Co8Cu [I4/mmm] was studied in SevenNet-l3i5 (machine-learned potential), where its atomic volume equals 11.0 Å³ per atom. Within vdW-DF-cx, a SrTiSn3(11-20) slab [P63/mmc, No. 194] (13.8 Å film) is found to have a density of electronic states g(E) within roughly 0.2 eV on either side of the Fermi level of 0.725 states/eV per atom. Neutral H in an interstitial position in Sr14CaMg [P4/mmm, No. 123] (32-atom cell) was studied in HSEsol, where its density of electronic states g(E) within roughly 0.4 eV on either side of the Fermi level equals 0.989 states/eV per atom. Within DFT-r2SCAN, a MgYNi2Si2(11-20) slab [P-3m1, No. 164] (6.0 Å film) is found to have a work function Φ of 4.15 eV. A neutral Pt vacancy (next to 8 Al, 5 Pt and 1 Ru) in RuRhPt2Al4 [P4mm, No. 99] (32-atom cell, from the pure elements) was studied in DFT (LDA) (remark: doubtful: it includes the strain energy of another functional's geometry), where its E_f equals 2.04 eV. a TiWN2(11-20) slab [P3m1, No. 156] (4.6 Å film) was studied in PET-MAD-S 1.6 (machine-learned potential), where its surface energy equals 1.58 J/m2. As substituting for Ge (site 3 of 3) in Sr4SiGe3 [Pmm2] (1 in 12) was studied in PET-OMat-S (machine-learned potential), where its substitutional energy equals -0.39 eV. an Ag9Cu(110) slab [P4/mmm, No. 123] (4.1 Å film) was studied in DFT-PBEsol (remark: doubtful), where its density of electronic states g(E) within roughly 0.2 eV on either side of the Fermi level equals 0.246 states/eV per atom. Within DFT-r2SCAN, Ta on the Y site in A-type yttria (1 in 18) is found to have a lattice parameter a of 3.643 Å, a length of lattice vector c of 5.859 Å, a doped-site bond distance d_avg, averaged over the 7 nearest neighbours of 2.401 Å and a change in cell volume per atom of -0.479 %. A neutral Ga-on-Al antisite in ordered Mg3Ga0.5Al0.5 [P4/mmm, No. 123] (64-atom cell) was studied in DFT (LDA) (remark: doubtful), where its density of electronic states g(E) within roughly 0.4 eV on either side of the Fermi level equals 0.373 states/eV per atom. Within DFT-PBEsol, Co4Ga3Al [P4/mmm] is found to have a lattice parameter a of 2.838 Å and a length of lattice vector c of 11.32 Å. MgZnSiGeP4 [I-4, No. 82] was studied in PET-OMat-S (machine-learned potential), where its incompressibility equals 71 GPa. Within r2SCAN+D3(BJ), a 2D sheet of TiCl2 (titanium dichloride) is found to have an electron affinity of 3.32 eV. Within DFT-r2SCAN, the (100) surface of TiRuAgAl [I-4m2] (3.7 Å film) (remark: doubtful) is found to have a work function Φ of 3.70 eV. Within DFT-HSE06, Nb on the Ti site in Ti6Rh7Al16 [Fm-3m, No. 225] (1 in 6) (remark: doubtful: it includes the strain energy of another functional's geometry) is found to have a substitutional energy of -0.23 eV. Within BEEF-vdW, the (010) surface of Sc7Ge2Te2 [Imm2] (20.6 Å film) is found to have a work function Φ of 3.90 eV. Within WC, As on the O site (site 2 of 3) in WPO5 [C2/c, No. 15] (1 in 20) is found to have a density of electronic states g(E) within roughly 0.4 eV on either side of the Fermi level of 0.365 states/eV per atom. A neutral S-on-Te antisite (next to 1 Hg and 3 Zn) in HgZn4S2Te3 [Cm, No. 8] (30-atom cell) was studied in DFT-HSE06, where its average outward displacement of the defect's nearest neighbors equals -0.218 Å and its displacement d_max of the most displaced host atom equals 0.234 Å. Pb on the Sc site (site 2 of 2) in Sc2InAlN4 [P4mm, No. 99] (1 in 8) was studied in AM05 (remark: doubtful), where its total spin moment per cell equals 0.356 μ_B and its maximum local spin moment equals 0.078 μ_B. Within r2SCAN+D3(BJ), a 2D sheet of ThOPo [P4/nmm, No. 129] (2 layers) is found to have a directionally averaged hole effective mass (harmonic mean) of 0.252 m₀. Within MS0, Fr3KCl4 [Cmmm, No. 65] is found to have a heat of formation of -2.06 eV atom⁻¹. The (100) surface of Sc2RuZn4 [P4/nmm] (16.7 Å film) was studied in DFT-HSE06 (remark: doubtful: it includes the strain energy of another functional's geometry), where its surface energy equals 1.46 J/m2. a CaHgSn(10-10) slab [P63mc, No. 186] (4.2 Å film) was studied in PET-OMat-S (machine-learned potential), where its surface energy equals 0.69 J/m2. A neutral Al interstitial in CsH4AlO2F4 [C2/c] (24-atom cell, from the pure elements) was studied in MS1 (remark: doubtful: it includes the strain energy of another functional's geometry), where its E_f equals 1.61 eV. an Ag2PdSnF8(110) slab [P-1, No. 2] (11.2 Å film) was studied in DFT-PBEsol, where its E_vac − E_VBM equals 6.57 eV. Within DFT-HSE06, Pd substituting for Zn in ZnTe [F-43m] (1 in 16) (remark: doubtful) is found to have a total spin moment per cell of 0.250 μ_B and a maximum local spin moment of 0.083 μ_B. Se substituting for S (site 1 of 2) in In3Ga3S2Te4 [Cm] (1 in 6) was studied in optB88-vdW (remark: doubtful: it includes the strain energy of another functional's geometry), where its substitutional energy equals 0.19 eV. Within WC, an Y8RuCu2(110) slab [C2/m, No. 12] (9.6 Å film) (remark: doubtful: it includes the strain energy of another functional's geometry) is found to have a surface energy of 1.31 J/m2. Ba2AgAuAs2 [P-6m2, No. 187] was studied in v2-sregTM, where its density of electronic states g(E) within roughly 0.2 eV on either side of the Fermi level equals 0.031 states/eV per atom. Sn on the As site in Cu3AsS4 [P-43m, No. 215] (1 in 4) was studied in DFT-r2SCAN, where its substitutional energy equals -1.30 eV. Within r2SCAN+SOC, a neutral Ti-on-Pt antisite (site 1 of 4) in TiPt9Pd2 [P4/mmm, No. 123] (24-atom cell, from the pure elements) (remark: doubtful: it includes the strain energy of another functional's geometry) is found to have an E_f of -1.04 eV. Within DFT-HSE06, a neutral Ti-on-Nb antisite in Ti3TaNb2Ru6 [P-3m1, No. 164] (36-atom cell) is found to have a density of electronic states g(E) within roughly 0.4 eV on either side of the Fermi level of 0.647 states/eV per atom.